Calculated properties

orthorhombic CaNbO3, wavelength: 633, thickness: 10 by r2SCAN, from the optical spectrum → Drude plasma energy ħω_p 3.66 eV
tetragonal Mg3In (space group I4/mmm), wavelength: 300, thickness: 10 by PBEsol, from the optical spectrum → Drude plasma energy ħω_p 8.16 eV
Li3Lu2Te4 (space group R-3m), wavelength: 633, thickness: 10 by r2SCAN, from the optical spectrum → Drude plasma energy ħω_p 2.83 eV
cubic Li2RhSi (space group F-43m) by r2SCAN, from the optical spectrum → Drude plasma energy ħω_p 7.23 eV
rhombohedral ThCl2 (thorium dichloride) (space group R-3m) by r2SCAN, from the optical spectrum → Drude plasma energy ħω_p 3.34 eV
cubic Na2HgBi (space group Fm-3m) by r2SCAN+rVV10, from the optical spectrum → Drude plasma energy ħω_p 5.09 eV
Li2MgBi (space group Fm-3m) by r2SCAN+rVV10, from the optical spectrum → Drude plasma energy ħω_p 6.02 eV
orthorhombic Li2RhCu (space group Pmmm), wavelength: 633, thickness: 10 by r2SCAN, from the optical spectrum → Drude plasma energy ħω_p 5.67 eV
tetragonal ordered K0.5Na0.5Bi (space group P4/mmm) by r2SCAN+rVV10, from the optical spectrum → Drude plasma energy ħω_p 6.83 eV
orthorhombic SrCd5Zn2 (space group Immm) by r2SCAN, from the optical spectrum → Drude plasma energy ħω_p 5.86 eV
Hf3InC (space group Pm-3m) by r2SCAN, from the optical spectrum → Drude plasma energy ħω_p 3.48 eV
cubic CuGa (space group P213) by r2SCAN, from the optical spectrum → Drude plasma energy ħω_p 4.21 eV
tetragonal HfAu2 (space group I4/mmm) by r2SCAN, from the optical spectrum → Drude plasma energy ħω_p 3.33 eV
trigonal Sr2Mg7P (space group P-3), wavelength: 633, thickness: 10 by r2SCAN, from the optical spectrum → Drude plasma energy ħω_p 3.91 eV
orthorhombic LuAlB4 (space group Cmmm), wavelength: 633, thickness: 10 by r2SCAN+rVV10, from the optical spectrum → Drude plasma energy ħω_p 4.45 eV
cubic PdGe2 (space group Pa-3) by r2SCAN, from the optical spectrum → Drude plasma energy ħω_p 5.20 eV
tetragonal LiMgPd (space group P4/nmm) by r2SCAN, from the optical spectrum → Drude plasma energy ħω_p 6.66 eV
Ba2PbSb2 (space group Immm) by r2SCAN+rVV10, from the optical spectrum → Drude plasma energy ħω_p 3.06 eV
Rh2IrPt4Cu2 (space group Immm), wavelength: 633, thickness: 10 by PBEsol, from the optical spectrum → Drude plasma energy ħω_p 4.75 eV
cubic ordered AuGa0.5Al1.5 (space group Pn-3m) by r2SCAN, from the optical spectrum → Drude plasma energy ħω_p 7.48 eV
cubic Lu2NiIr (space group Fm-3m), wavelength: 633, thickness: 10 by PBEsol, from the optical spectrum → Drude plasma energy ħω_p 5.57 eV
TlTe2 (space group P-3m1), wavelength: 532, thickness: 10 by PBEsol, from the optical spectrum → Drude plasma energy ħω_p 7.68 eV
orthorhombic YBi2Te (space group Cmcm) by r2SCAN, from the optical spectrum → Drude plasma energy ħω_p 4.02 eV
Ca2Ag (space group Pnma) by r2SCAN+rVV10, from the optical spectrum → Drude plasma energy ħω_p 3.62 eV
hexagonal TiAuAl (space group P63/mmc) by r2SCAN+rVV10, from the optical spectrum → Drude plasma energy ħω_p 2.89 eV
tetragonal CsNbPt (space group P4/nmm) by r2SCAN, from the optical spectrum → Drude plasma energy ħω_p 3.54 eV
tetragonal KAlGe (space group P4/nmm) by r2SCAN, from the optical spectrum → Drude plasma energy ħω_p 2.00 eV
KCa7 (space group Fm-3m) by r2SCAN, from the optical spectrum → Drude plasma energy ħω_p 4.08 eV
tetragonal SrPd2As2 (space group I4/mmm), wavelength: 633, thickness: 10 by PBEsol, from the optical spectrum → Drude plasma energy ħω_p 4.92 eV
Ca2NbON2 (space group P-3m1) by r2SCAN+rVV10, from the optical spectrum → Drude plasma energy ħω_p 3.59 eV
orthorhombic MoReB (space group Fmmm) by r2SCAN, from the optical spectrum → Drude plasma energy ħω_p 6.23 eV
orthorhombic Li2MgPb3 (space group Cmmm) by r2SCAN, from the optical spectrum → Drude plasma energy ħω_p 8.50 eV